When an O atom (bonded to 1 In and 2 Ga at 1.83 to 2.10 Å) in amorphous indium-gallium oxide (1:5 In:Ga) (defect-free, quenched sample 5) is calculated with LAK on r2SCAN geometries (remark: such values missed their lab check; a learned potential made the glass), the quadrupole coupling C_Q of ¹⁷O is 4.77 MHz.
We ran transition-state theory on HSE06-D3(BJ)//r2SCAN+rVV10 on the reaction O-GaCl2* + H2O → O-GaCl(OH)* + HCl (co-reactant's ligand exchange; following O-H* + GaCl3 → O-GaCl2* + HCl; the grafted Ga is bonded to one O and two OH of the surface) on β-Ga2O3(010), hydroxylated, terminal OH 5.8 nm⁻², bridging OH 5.8 nm⁻² (1.37 nm² cell) (remark: r2SCAN+rVV10 missed its lab check on barriers; the barrier may be largely the molecule's release from another site; the saddle may be that of another motion) and found that its log10 of the rate of crossing the barrier in s⁻¹ (from the gas at 1 Torr, per free site, 100 °C) is -5.5, its log10 of the rate of crossing the barrier in s⁻¹ (from the gas at 1 Torr, per free site, 200 °C) is -4.1, its log10 of the rate of crossing the barrier in s⁻¹ (from the gas at 1 Torr, per free site, 300 °C) is -3.2, its log10 of the rate of crossing the barrier in s⁻¹ (from the gas at 1 Torr, per free site, 400 °C) is -2.5, its log10 of the rate constant of crossing the barrier in s⁻¹ (from the adsorbed state, 100 °C) is -4.1 and its log10 of the rate constant of crossing the barrier in s⁻¹ (from the adsorbed state, 200 °C) is -0.7.
When the band of the Si-O stretch of OH bonded to Si (mixed with the motion of the slab's own bonds; bend of OH bonded to Si; 5 modes per cell) at the reacting site before the step O-Ru(C5H5)(CO)2* + H2O → O-Ru(OH)(CO)2* + CpH (earlier: RuCpEt(CO)2 binds at O-H and loses Et as C2H6) on α-cristobalite SiO2(101) with 4.9 single silanols per nm² (1.6 nm² cell) is calculated with r2SCAN+rVV10, the mean length of the stretching bonds is 1.633 Å, the Cartesian force constant between the bond's two atoms (along the bond) is 25.6 eV/Å² and the share of the named motion in the band is 65 %.
We ran r2SCAN ΔSCF on r2SCAN+rVV10 geometries on a surface Cu atom (bonded to 8 Cu, and to P of the adsorbate; 0.1 Å above the adsorbate-free surface's top heavy atom) beside intact adsorbed PH3 on bare (100)-oriented copper surface (coverage 0.99 per nm²) (remark: its lab check passed, but had no case like this) and found that its core-level Cu 2p3/2 binding energy (from the Fermi level, calibrated to one measured line) is 933.04 eV, its core-level Cu 2p3/2 binding-energy shift (relative to the substrate's own line) is 0.24 eV, its initial-state part of the Cu 2p3/2 shift (relative to the substrate's own line) is 0.26 eV and its final-state (screening) part of the Cu 2p3/2 shift (relative to the substrate's own line) is -0.02 eV.